1. monoclinic Ba2HgO2Br2(010) surface (C2/m), 4.2 Å thick layer: r²SCAN electron affinity (EA) 2.1 eV
2. La2CuSi (R3m): r²SCAN unit-cell parameter a 4.213 Å, length of lattice vector c 18.55 Å
3. trigonal HgGeSe (P3m1): PBEsol unit-cell parameter a 3.822 Å, length of lattice vector c 5.486 Å, mass density 8.428 g/cm³, nearest-neighbor distance averaged over all atoms 2.731 Å, minimum interatomic distance 2.635 Å
4. tetragonal MgZr12Al3 (P4/mmm), point defect In_Al (site 2 of 2), substituted fraction x = 1/6: HSE06 (remark: doubtful: it includes the strain energy of another functional's geometry) substitutional energy 0.1 eV
5. tetragonal Cu4Ni (I4/m): r²SCAN mass density 9.292 g/cm³, nearest-neighbor distance averaged over all atoms 2.500 Å, unit-cell parameter a 5.604 Å, length of lattice vector c 3.561 Å, mean bond length at the Cu site for 12-fold coordination 2.511 Å
6. monoclinic RuOsTe4 (P2/m): HISS+SOC calculated smallest valence-to-conduction band gap at the same k-point 1.826 eV
7. tetragonal MoIrO6 (P4/mnc), point defect Pt_Ir, substituted fraction x = 1/4: r²SCAN (remark: doubtful: the cell isn't fully relaxed) density of states within about 0.4 eV of the Fermi energy 0.417 states/eV per atom
8. tetragonal Cs2InCrI5Cl (I4mm): PBEsol (remark: not the ground state) magnetic moment per atom 0.3 μB/atom
9. CsH2I (Pmmn): PBEsol+D3(BJ) electron effective mass m* 1.01 mₑ
10. tetragonal Ta3Mo5(100) surface (I4mm), 11.2 Å thick layer: LDA density of states within about 0.2 eV of the Fermi energy 0.712 states/eV per atom
11. LaNiPt3Ga6 (P-6m2): SevenNet-0 (machine-learned potential) compression modulus 116 GPa
12. trigonal Ir3Co5Ni2 (P3m1), point defect Au_Ir (next to 9 Ir and 3 Ni), dopant: Au, 11.1%: r²SCAN-L density of states within about 0.4 eV of the Fermi energy 1.092 states/eV per atom, spin polarization around the Fermi energy -35.27 %, total spin magnetic moment of the cell 32.6 Bohr magnetons, max. atomic spin moment ms 1.890 Bohr magnetons
13. CdZnSSe (P3m1), neutral Zn-on-Cd antisite (next to 4 Se), 48-atom cell, from the pure elements: LDA (remark: doubtful: it includes the strain energy of another functional's geometry) energy of formation -0.1 eV
14. trigonal Fe3Co5(11-20) surface (P3m1), 3.7 Å thick layer: PBEsol nearest-neighbor distance averaged over all atoms 2.360 Å, film thickness measured between the outermost atomic centers 2.537 Å, minimum interatomic distance 2.314 Å
15. trigonal AlAsSiS (P3m1): PET-MAD-S 1.6+D3(BJ) (machine-learned potential) lowest ω_opt(Γ) (< 0 if imaginary) 89.54 cm^-1
16. tetragonal ZrBi(001) surface (P4/nmm), 6.3 Å thick layer: PBEsol work function Φ 4.5 eV